{"compound": "the reaction CH3C(C)CHC(C)CH2* + O* → CH3C(C)CHC(C)CH* + OH* on Ru(0001)", "method": "harmonic transition-state theory on rev-vdW-DF2", "remark": "this method missed its lab check on barriers", "base-10 logarithm of the per-site forward rate constant in s⁻¹ at 200 °C and unit coverages": -4.4, "base-10 logarithm of the per-site forward rate constant in s⁻¹ at 300 °C and unit coverages": -1.3, "base-10 logarithm of the per-site forward rate constant in s⁻¹ at 400 °C and unit coverages": 0.9, "log10 k_b (s⁻¹ per site, unit coverages) at 300 °C": 6.1}
{"compound": "dissociation of adsorbed SiH3OH into adsorbed SiH2OH and H on Mo(321)", "method": "harmonic transition-state theory on r2SCAN+rVV10//rev-vdW-DF2", "remark": "the same calculation in rev-vdW-DF2 missed its lab check on barriers; it probably has a faster way to split", "log₁₀ of the forward rate constant k_f (s⁻¹) at 200 °C": 13.0, "log₁₀ of the forward rate constant k_f (s⁻¹) at 300 °C": 13.1, "log₁₀ of the forward rate constant k_f (s⁻¹) at 400 °C": 13.1, "log10 k_b (s⁻¹ per site, unit coverages) at 300 °C": 2.1, "log10 of the reactive sticking coefficient at 300 °C": 0.0}